WReSe4, nanosheet, biaxially strained in plane by +2.4% / PET-OMAD-S (machine-learned potential) / strain energy per atom 15.56 meV per atom / avg. in-plane σ2D (tension > 0) 3.138 N/m
beta-MnO2, sheared by +2.25% between the [100] and [001] axes / SevenNet-l3i5 (machine-learned potential) / strain energy per atom 1.368 meV per atom / shear stress component 2.003 GPa
CoPt7Ni6 [C2/m], +1.5% strain along the [001] axis, no transverse cell relaxation / EAM (force field) / strain energy per atom 2.595 meV per atom / uniaxial stress (tension positive) 4.303 GPa
MnFe [Pm-3m], +1.5% uniaxial deformation along [111] / MEAM (force field) / strain energy per atom 2.106 meV per atom / uniaxial stress (tension positive) 3.682 GPa
CsRbFe4As4 [Cmmm], -2.4% (100) biaxial strain / GGA-PBEsol (remark: doubtful: it includes the strain energy of another functional's geometry) / strain energy per atom -3.988 meV per atom
BN, nanosheet, biaxially strained in plane by +2.25% / MS2 / strain energy per atom 29.08 meV per atom / avg. in-plane σ2D (tension > 0) 7.516 N/m
Sr2ZnBi2 [Ibam], -1.2% uniaxial deformation along [001] / r²SCAN / strain energy per atom 0.945 meV per atom / uniaxial stress (tension positive) -0.708 GPa
Nb7Co6 [R-3m], -2% (0001) biaxial strain / PET-MAD-S 1.6 (machine-learned potential) / strain energy per atom 12.26 meV per atom / average in-plane stress (tensile positive) -7.095 GPa